DFT results

crystal, space group, case, theory, remark, result, experimental value
yttrium nickel antimonide (YNi₄Sb₂), P4₂/mnm, -, DFT (PBEsol), -, N(E) within ~0.4 eV of EF 0.761 states/eV per atom, -
tin nickel fluoride (Sn₂NiF₆), P3̄, "atomically thin sheet, layer count 2", r²SCAN+rVV10, -, electron affinity (EA) 3.99 eV, -
intermetallic Pt₅PdNi₆, Immm, -, PET-OMat-S (machine-learned potential), -, formation energy per atom -0.08 eV/atom, -
ordered In₀.₂Al₀.₈Sb, I4̄, -, DFT (PBEsol), -, volume per atom 30.1 Å3/atom, -
potassium mercury selenide (KHgSe), -, "(001) surface slab, ~7 Å thick, indexed on the ordered crystal's axes, outermost K replaced by Tl", DFT-LDA, -, computed min. direct gap 0.409 eV, -
barium zirconium chromium oxide (Ba₃ZrCr₂O₉), P3̄m1, "neutral vacancy on the O sublattice (V_O) (next to 2 Cr), 30-atom cell, μi = μi(pure element)", BEEF-vdW, doubtful: it includes the strain energy of another functional's geometry, formation energy E_f 3.11 eV, -
magnesium gold arsenide (Mg₄Au₃As), R3̄m, "Zn-for-Au substitution (Zn_Au) (14-fold site), 1/12 substitution", AM05, -, N(E) within ~0.4 eV of EF 0.279 states/eV per atom, -
intermetallic Au₂AgZn, P4/mmm, -, r²SCAN+D3(BJ), -, formation energy per atom -0.16 eV/atom, -
intermetallic BaAu₅, P6/mmm, -, r2SCAN meta-GGA, -, lattice constant a 4.676 angstrom; cell length c 7.361 angstrom; density ρ 13.37 g/cm3; mean NN distance 2.895 angstrom; shortest interatomic distance d_min 2.700 angstrom, "a = 5.69, c = 4.54 Å (CaZn5 type)"
Cu₃As₂O₈, P1̄, "Bi-for-As substitution (Bi_As), 1/4 substitution", vdW-DF2, "not the ground state; doubtful: the moment doesn't fit the electron count, so bands are partly filled on this k-mesh", net spin magnetization integrated over the cell 0.931 Bohr magnetons; largest on-site spin moment 0.517 Bohr magnetons, -
Ta5Fe, P4/mmm, -, r2SCAN meta-GGA, -, N(E) within ~0.2 eV of EF 0.853 states/eV per atom; spin polarization near the Fermi level 6.54 %; largest on-site spin moment 1.706 Bohr magnetons, -
CeSeF, P4/nmm, -, DFT (PBEsol), -, N(E) within ~0.4 eV of EF 2.324 states/eV per atom; spin polarization near the Fermi level 86.73 %; largest on-site spin moment 0.913 Bohr magnetons, -